Calculated properties

[rev-vdW-DF2//r2SCAN+rVV10] NiCl2(10-14) surface, reaction Ni(OH)* + Cl* + H2O(g) → Ni(OH)2* + HCl(g) at a top Ni atom (originally bonded to 5 Cl), 1.44 nm² surface cell (remark: not checked against measurements): energy change on ligand uptake = 0.50 eV
[r2SCAN+rVV10] fluorinated m-ZrO2(-111) with 18.0 F/nm², reaction Zr* + F* + HI(g) → ZrI* + HF(g) at a top Zr atom (originally bonded to already come out onto the surface, 6.4 Å from its site, and has 6 F), reconstructed surface, 1.33 nm² cell (remark: not checked against measurements; the surface has many rebuilt forms, and lower ones may exist; the surface is metastable, as it has a lower form): energy change on ligand uptake = 0.33 eV
[RPBE//r2SCAN+rVV10] fluorinated α-Al2O3(0001), θ(F) = 15.3 nm⁻², reaction Al(NMe2)2* + F* + Ga(NMe2)3(g) → Al(NMe2)3* + GaF(NMe2)2(g) at a top Al atom (originally bonded to 3 O and 3 F), 1.37 nm² surface cell (remark: not checked against measurements; a state may be metastable; the last uptake includes an O atom's return to its site): energy change on ligand uptake = 1.30 eV
[ωB97M-V//r2SCAN+rVV10] fluorinated m-HfO2(-111) with 18.3 F/nm², reaction Hf(HCOO)3* + F* + HCOOH(g) → Hf(HCOO)4* + HF(g) at a top Hf atom (originally bonded to already come out onto the surface, 6.3 Å from its site, and has 6 F), reconstructed surface, 1.31 nm² cell (remark: not checked against measurements; the surface has many rebuilt forms, and lower ones may exist; the surface is metastable, as it has a lower form): energy change on ligand uptake = -0.34 eV
[RPBE//r2SCAN+rVV10] HfF4(100) surface, reaction Hf* + F* + Hacac(g) → Hf(acac)* + HF(g) at a top Hf atom (originally bonded to 6 F), 1.52 nm² surface cell (remark: not checked against measurements): energy change on ligand uptake = -0.09 eV
[RPBE//r2SCAN+rVV10] fivefold-coordinated site on the α-AlF3 (01-12) surface, reaction Al* + F* + SiI4(g) → AlI* + SiFI3(g) at a top Al atom (originally bonded to 5 F), 1.92 nm² surface cell (remark: not checked against measurements; a state may be metastable): energy change on ligand uptake = 0.80 eV
[r2SCAN+rVV10] hexacoordinate site on the (01-12) face of GaF3, reaction GaCl2* + F* + HCl(g) → GaCl3* + HF(g) at a top Ga atom (originally bonded to 6 F), 2.01 nm² surface cell (remark: not checked against measurements; a state may be metastable): energy change on ligand uptake = 0.62 eV
[rev-vdW-DF2//r2SCAN+rVV10] fluorinated rutile SnO2(110) slab with 9.3 surface F per nm², reaction Sn* + F* + SiCl4(g) → SnCl* + SiFCl3(g) at a top Sn atom (originally bonded to 5 O and 1 F), 1.29 nm² surface cell (remark: not checked against measurements; sensitive to the slab's thickness): energy change on ligand uptake = -0.73 eV
[RPBE//r2SCAN+rVV10] amorphous SiO2 with 4.1 F per nm², reaction Si* + F* + CH3OH(g) → Si(OCH3)* + HF(g) at a top Si atom (originally bonded to 3 O and 1 F), 1.45 nm² cell (remark: not checked against measurements; one patch of a glass that a learned potential made): energy change on ligand uptake = 0.41 eV
[RPBE//r2SCAN+rVV10] MgCl2(10-14) surface, reaction MgBr* + Cl* + HBr(g) → MgBr2* + HCl(g) at a top Mg atom (originally bonded to 5 Cl), 1.56 nm² surface cell (remark: not checked against measurements): energy change on ligand uptake = 0.06 eV
[HSE06-D3(BJ)//r2SCAN+rVV10] TiO2 (rutile, P4₂/mnm, clean (110) surface), reaction Ti(CH3COO)3* + CH3COOH(g) → Ti(CH3COO)4* + H* (on O) at a top Ti atom (originally bonded to 5 O), 1.15 nm² surface cell (remark: not checked against measurements; a state may be metastable; crowded by its periodic images; sensitive to the slab's thickness): energy change on ligand uptake = -0.71 eV
[rev-vdW-DF2//r2SCAN+rVV10] bixbyite-structure In2O3(111) fluorinated to 3.4 F per nm², reaction InBr2* + F* + HBr(g) → InBr3* + HF(g) at a top In atom (originally bonded to 3 O and 3 F), 1.78 nm² surface cell (remark: not checked against measurements; a state may be metastable): energy change on ligand uptake = -0.38 eV